NbMoAl10 [R-3]; PET-OMAD-S (machine-learned potential); formation energy from the elements -0.24 eV per atom
InGaAlSb3 [No. 44]; DFT (PBEsol); formation energy from the elements -0.09 eV per atom
InGa3Sb4 [No. 156]; r2SCAN meta-GGA; formation energy from the elements -0.20 eV per atom
GaB3N2P2 [P3m1]; PET-OMAD-S (machine-learned potential) (remark: doubtful: it includes the strain energy of another functional's geometry); formation energy from the elements 0.14 eV per atom
In2GaAlSb4 [No. 8]; r2SCAN meta-GGA; formation energy from the elements -0.24 eV per atom
LuAlSn [Imma]; DFT (PBE); formation energy from the elements -0.32 eV per atom
Ge5STe4 [No. 139]; vdW-DF-C09; formation energy from the elements -0.18 eV per atom
Sr2Pd5Cd5 [No. 187]; rSCAN (remark: doubtful: it includes the strain energy of another functional's geometry); formation energy from the elements -0.44 eV per atom
AlTaO4 [P1]; r2SCAN meta-GGA; formation energy from the elements -3.09 eV per atom
VTi2GeSi5 [No. 107]; PW91; formation energy from the elements -0.29 eV per atom
NiV2S4 [No. 12]; DFT-LDA (remark: doubtful: it includes the strain energy of another functional's geometry); formation energy from the elements -1.02 eV per atom
AuBiF4 [Cmmm]; PET-MAD-S 1.6+D3(BJ) (machine-learned potential); formation energy from the elements -1.67 eV per atom
NbMoN2 [No. 44]; MACE-MPA-0 (machine-learned potential); formation energy from the elements -0.70 eV per atom
MnRuCo2Sn2 [P-3m1]; DFT-LDA (remark: doubtful: it includes the strain energy of another functional's geometry); formation energy from the elements 0.06 eV per atom
8H-SiC [P63mc], started as P63mc (form 1); PW91 (remark: doubtful: it includes the strain energy of another functional's geometry); formation energy from the elements -0.28 eV per atom; vs expt.: SiC (3C, F-43m): formation enthalpy = -62.7 kJ/mol, or -0.325 eV/atom (298 K)
SnSi5Ge6 [No. 156]; SCAN (remark: doubtful: it includes the strain energy of another functional's geometry); formation energy from the elements 0.08 eV per atom